Computed values

Compound & Symmetry & Case & Method & Remark & Result \\
\hline
monoclinic HfO$_{2}$ & P2$_{1}$/c, no. 14 & Ru$_{Hf}$ center, charge -1, spin 1/2, about C1 symmetry, nucleus: O with 1 Ru at 1.99 Å and 2 Hf at 2.01 to 2.11 Å, 1.99 Å from the atom with the most spin & DD-PBE0 on HSE06 geometries & - & isotropic part of the ¹⁷O hyperfine tensor 0.67 MHz; axial component of the ¹⁷O hyperfine tensor, (A∥ − A$_{iso}$)/2 -6.20 MHz; C$_{Q}$(¹⁷O) -3.51 MHz; net spin within the atom's Voronoi cell 0.033 electrons \\
α-quartz SiO$_{2}$ & - & nearest-neighbor C$_{O}$–Mg$_{Si}$ pair, charge 0, spin 1, about C1 symmetry, nucleus: O with 2 Si at 1.61 to 1.62 Å, 2.84 Å from the atom with the most spin & HSE06 hybrid DFT & the ground state is unsure & isotropic part of the ¹⁷O hyperfine tensor -6.71 MHz; axial component of the ¹⁷O hyperfine tensor, (A∥ − A$_{iso}$)/2 -3.00 MHz; C$_{Q}$(¹⁷O) -5.02 MHz; asymmetry of the EFG tensor 0.33; net spin within the atom's Voronoi cell 0.039 electrons; integrated s spin density inside the atomic PAW sphere 0.002 electrons \\
alpha-Al$_{2}$O$_{3}$ & R$\bar{3}$c, no. 167 & nearest-neighbor N$_{O}$–V$_{Al}$ pair, charge -3, spin 1/2, about C1 symmetry, nucleus: O with 4 Al at 1.83 to 1.97 Å, 2.67 Å from the atom with the most spin & r²SCAN on HSE06 geometries & in a test radical the isotropic part was over 25% off the all-electron value & isotropic part of the ¹⁷O hyperfine tensor -9.47 MHz; axial component of the ¹⁷O hyperfine tensor, (A∥ − A$_{iso}$)/2 -3.24 MHz \\